At the HSE06 + Boltzmann transport with a constant relaxation time level, Ga$_{4}$Ba (I4/mmm) (r2SCAN structure) (remark: the same calculation in r2SCAN missed its lab check on Hall coefficients for a constant mean free path; the mean Hall coefficient's sign depends on the scattering that is assumed) shows a low-field Hall coefficient R$_{0}$ for H ∥ a at T = 295 K of 2.91 ×10⁻¹⁰ m³/C, an ordinary Hall coefficient R$_{0}$ in the low-field limit (T = 295 K, H ∥ c, negative for electrons) of -0.344 ×10⁻¹⁰ m³/C and a low-field ordinary Hall constant at 295 K, averaged over field directions (positive if hole-like) of 1.83 ×10⁻¹⁰ m³/C.
At the HSE06 on r2SCAN geometries level, a Zn atom (bonded to 4 O; to 5 O without the defect; 2.59 Å from the defect) at an O vacancy holding one H (charge +1; as H on metal; the missing O was bonded to 2 In and 2 Zn; nearest metals Zn at 2.2 Å, In at 2.2 Å, Zn at 2.6 Å, Zn at 2.6 Å and In at 2.7 Å) in a-InGaZnO (In:Ga:Zn = 5:1:6) (remark: such values missed their lab check; a learned potential made the glass) shows a C_Q(⁶⁷Zn) of 34.5 MHz.
According to TASK on r2SCAN geometries, cadmium-doped P6₃mc GaN with 2.08% substitution on the gallium sublattice (9.2×10²⁰ dopant atoms/cm³) (periodic array of neutral dopants, at the undoped r2SCAN lattice, no spin-orbit coupling) (remark: not checked against measurements) has a supercell magnetic moment per dopant atom of 0.66 Bohr magnetons, a Cd local moment of 0.03 Bohr magnetons and a local magnetic moment on the neighbors of Cd of 0.25 Bohr magnetons.
According to RPBE//rev-vdW-DF2, an adlayer of CH$_{3}$ on silicon-terminated RhSi (011) of MnP prototype (lattice constants b < a < c) (1.58 nm² cell) (remark: not checked against measurements) has a mean energy of adsorption per adsorbed species at 0.6 nm⁻² (more negative = stronger binding, zero = unbound) of -2.25 eV, a mean energy of adsorption per adsorbed species at 2.5 nm⁻² (more negative = stronger binding, zero = unbound) of -2.25 eV, a mean energy of adsorption per adsorbed species at 3.8 nm⁻² (more negative = stronger binding, zero = unbound) of -2.19 eV, a mean energy of adsorption per adsorbed species at 5.1 nm⁻² (more negative = stronger binding, zero = unbound) of -2.16 eV, a mean energy of adsorption per adsorbed species at 6.3 nm⁻² (more negative = stronger binding, zero = unbound) of -1.90 eV and a mean energy of adsorption per adsorbed species at 7.6 nm⁻² (more negative = stronger binding, zero = unbound) of -1.69 eV.
According to PBEsol, wurtzite AlN with 6.25% Zn and 2.08% W on the cation sublattice (stress-free, one quasi-random Al44Zn3WN48 cell) has a low-frequency dielectric constant for E ⊥ c, clamped cell of 8.80 and a static dielectric constant along c at fixed strain of 10.88.
According to DD-r2SCAN, hydrogen in an interstitial position in hexagonal lanthanum sesquioxide (P$\bar{3}$m1) (net spin 0 μB at charge +1 and 1 μB at charge 0) (remark: one charge is never the lowest (negative U)) has a (0/+1) level relative to the valence band maximum of 5.31 eV and a (0/+1) level's depth below the conduction band minimum of 0.72 eV.
At the HSE06 level, a complex of a zirconium monovacancy and fluorine substituting for oxygen in hafnium zirconate (HfZrO$_{4}$) (Pc) (an ordered alloy, in its lowest form at each charge) (remark: not checked against measurements) shows a relaxation volume for q = -1, E$_{F}$ at the VBM of 4.8 Å^3, a relaxation volume ΔV$_{rel}$ of the -1 charge state, Fermi energy at the conduction band edge of 3.1 Å^3, a strain derivative of the defect formation energy, dE_f/dε, for biaxial tension in the (001) plane, q = -1, E$_{F}$ at the VBM of 9 meV/% and a dE_f/dε (uniaxial stress ∥ [100], tensile ε > 0, q = -1, E$_{F}$ = E$_{VBM}$) of 72 meV/%.
According to harmonic transition-state theory on RPBE//rev-vdW-DF2, the reaction cyclo[C(CF3)CHC(CF3)OSiHO]* → SiHOC(CF3)(CHC(CF3)(O))* on Cu(111) has a log10 of the forward rate constant in s⁻¹ at 200 °C of -0.1, a log10 of the forward rate constant in s⁻¹ at 300 °C of 2.2, a log10 of the forward rate constant in s⁻¹ at 400 °C of 3.8 and a log10(k$_{rev}$/s⁻¹) at 300 °C of 12.5.
At the r2SCAN-D4//PBE0-D3(BJ) level, the gas-phase reaction SiF3(OMe) → SiF3 + OMe (remark: not checked against measurements) shows a bond dissociation enthalpy at 298 K of 488.2 kJ mol⁻¹.
At the HSE06 level, B on O's site in alpha-quartz GeO2 (P3121) (remark: a further charge may be stable) shows a most positive stable charge state of 3 e and a lowest value of q among the stable charge states of -1 e.
At the ωB97M-V//ωB97X-D3(BJ) level, the gas-phase conversion of MoOCl$_{4}$ to MoO(OOH)Cl$_{3}$ via protonolysis by H$_{2}$O$_{2}$ with release of HCl (remark: this method missed its lab check on activation energies) shows an activation enthalpy ΔH‡ at 298 K for the singlet pathway from isolated reactants of 21.6 kJ mol⁻¹.
According to HSE06, interstitial hydrogen near the interface between amorphous HfO$_{2}$ and the underlying amorphous InGaZn$_{4}$O$_{7}$ (1.8 Å into the amorphous HfO2 from interface 1, bonded to 1 O at charge +1, bonded to 1 Ga + 1 Zn at charge -1, Fermi level at the VBM of amorphous InGaZn4O7, against H2 molecules) (remark: one site in one model; its depth differs with its charge; not checked against measurements) has a formation energy of the -1 charge state of 3.66 eV.
At the HISS level, interstitial H near the interface of Hf0.5Zr0.5O2/SiO2 on Si(001) (2.8 Å into the amorphous SiO2 from interface 3, the second interface of SiO2 with Hf0.5Zr0.5O2, bonded to 1 O at charge +1, bonded to 1 Hf at charge -1) (remark: one site in one model; the same calculation in HSE06 missed its lab check) shows a trap energy E$_{T}$ − E$_{V}$ for the +1/-1 transition, referenced to the Si valence band of 0.89 eV.
According to RPBE ΔSCF on r2SCAN+rVV10 geometries, a Cl atom (bonded to 3 Ru of the surface) of reacted SiMe2Cl2 (split into C2H6ClSi (on O and Ru) and Cl (on Ru)) on Ru(0001) surface with a 1/4 ML p(2×2) oxygen adlayer in hcp hollow sites (coverage 0.99 per nm²) (remark: not checked against measurements; other products may be lower) has a core-level Cl 2p3/2 binding-energy shift (relative to Cl bonded to Si in gaseous SiMe2Cl2, after adding the adsorbate-free surface's work function) of -2.10 eV.
At the CCSD(T)//ωB97X-D3(BJ) level, dissociative electron ionisation of an isolated CI$_{4}$ molecule giving neutral CI$_{3}$, I⁺ and 2 outgoing electrons shows an E$_{th}$ (thermochemical, 0 K) of 11.80 eV.
According to r2SCAN, an O atom (bonded to 3 In and 1 Zn; 3.60 Å from the defect) at interstitial H (charge +1; as a hydroxyl; nearest metals In at 2.6 Å, In at 2.7 Å, Zn at 2.9 Å, In at 2.9 Å and In at 3.1 Å) in a-InGaZnO (In:Ga:Zn = 3:1:1) (remark: not checked against measurements; a learned potential made the glass; without the cell's charged background, about 0.2 eV higher per unit of positive charge; with the core hole its sign may differ) has an initial-state O 1s binding energy relative to the average for oxygen in the defect-free film of 0.79 eV and an initial-state ΔBE(O 1s) vs. the same atom without the defect of 0.36 eV.
At the r2SCAN+rVV10 level, a Co adatom on Pd(111) (remark: this method missed its lab check on barriers; the slab's magnetism may be an artefact) shows a lowest hopping diffusion barrier of 0.122 eV.
At the rev-vdW-DF2//r2SCAN+rVV10 level, the reaction O-H* + Ru(chd)(CO)3 → O-Ru(CO)3(chd·H)* (Ru(chd)(CO)3 = tricarbonyl(1,3-cyclohexadiene)ruthenium) at a full inhibitor layer of trimethoxy(propyl)silane (bound by Si(nPr)(OMe)3 + H* → SiC5H13O2* + CH4O; 2.8 per nm²), less one molecule per cell, on amorphous SiO$_{2}$ surface with an OH density of 4.1 nm⁻² (1.45 nm² cell) (remark: not checked against measurements; one patch of a glass that a learned potential made; the slab has a lower form) shows a transition-state energy relative to the separated reactants of 1.16 eV, an activation energy E$_{a}$ referenced to the adsorbed state of 1.82 eV, an E$_{TS}$(inhibited) − E$_{TS}$(uninhibited), each at its best site of 1.20 eV and a ΔE, separated reactants → adsorbed products of 0.89 eV.
At the ωB97X-D3(BJ) level, the gas-phase reaction MoO2Br2 + SiCl(OSiH3)3 → MoO(OSi(OSiH3)3)Br2Cl (second reactant: a molecular model of a chloride; surface modeled: silica) shows a Hirshfeld charge q_Mo in reactant 1 of 0.83 e, a Si–Cl bond length (reacting bond, second reactant) of 2.06 Å, a MBO of the reacting Si–Cl bond in reactant 2 of 1.12 and a Hirshfeld partial charge on Si at the reaction site of the second reactant of 0.57 e.
At the HISS level, O vacancy near the amorphous SiO$_{2}$/amorphous InGaZnO$_{4}$ interface (4.2 Å into the amorphous InGaZnO4 from interface 1, at a site bonded to 1 Ga + 2 In, Fermi level at the VBM of amorphous InGaZnO4, against O2 molecules) (remark: one site in one model; not checked against measurements) shows a formation energy of the +1 charge state of 0.71 eV.
According to r2SCAN+rVV10, the reaction P-O + HF → P-F + H-O of one molecule with one P-O bond in phosphosilicate glass (PSG) with P:Si = 1:8 (Si$_{32}$P$_{4}$O$_{74}$ model) (lowest found in a search over such bonds) (remark: barely checked against measurements; the glass is a bond-switching model; probably about 0.2 eV too low, to judge by coupled cluster on molecules; a higher saddle may lie on the way; the H passes by way of another atom) has a ΔE‡ (relative to the separated gas molecule and glass) of 0.34 eV.
According to RPBE on rescaled r2SCAN geometries, a free-standing 0.73 nm thick (111) film of W (Im-3m) (8 atomic layers, 300 K, current along [10-1]) (remark: not checked against measurements; functionals differ widely on its moments) has a width-normalized ballistic conductance of 6.59 G₀/nm, a ballistic Landauer conductance per cross-sectional area G/A of 0.692 ×10¹⁵ S/m², a bulk-normalized ballistic conductance per area of 0.844, a conductivity ratio σ/σ$_{bulk}$ assuming equal, constant relaxation times of 0.261 and a relative contribution of the majority spin channel to the total ballistic conductance of 53 %.
At the PBEsol level, an open step edge running parallel to [11$\bar{2}$] on N-terminated (111) terraces of titanium(III) nitride (TiN) (Fm$\bar{3}$m) (unreconstructed, one layer high, from the vicinal (375) surface with terraces 7.4 Å wide, second lowest-energy edge termination in PBEsol at midway chemical potentials, whose least coordinated atom is N with 2 neighbours, stoichiometric, mean over the N atoms with 3 neighbours within 2.53 Å) shows an outward displacement from the bulk position normal to the vicinal surface of -0.17 Å and a mean signed deviation of bond lengths from their bulk values of -9.4 %.
According to transition-state theory on r2SCAN+rVV10, the reaction [C6H6N]* + HfCl4 → Cl* + [C6H6N]HfCl3 at a full inhibitor layer of aniline (bound by aniline + OH* → C6H6N* + H2O; 4.3 per nm²), less one molecule per cell, on amorphous InGaZnO4 with 6.9 OH per nm² (1.16 nm² cell, gas at 10 Pa) (remark: not checked against measurements; from a constrained structure, not a true saddle; one patch of a glass that a learned potential made; the slab has a lower form; with estimated vibrations) has an Arrhenius E$_{a}$ of the reaction from the adsorbed state at 250 °C of 0.85 eV, a log10 A (s⁻¹), reaction from the adsorbed state, 250 °C of 13.1, a common logarithm of the forward reaction rate coefficient (per second, from the adsorbed state) at 250 °C of 4.9, a base-10 logarithm of the reverse rate coefficient in s⁻¹ at 250 °C of 11.3 and a log10 γ (γ = reaction probability per collision) at 250 °C of -3.5.